1. SrO-terminated tetragonal SrTiO3(001), initially clean, with 5.0 HBr nm⁻² adsorbed, cell area 1.21 nm²: r2SCAN+rVV10 (remark: a rebuilt layer, which a real surface needn't reach; from a provisional projection) mean ICOHP of the intact Sr–O back bonds before modification, for surface Sr bonded to 1 Br of the added atoms -0.63 eV, ICOHP_avg,after of retained Sr–O back bonds for surface Sr coordinated by 1 added Br -0.61 eV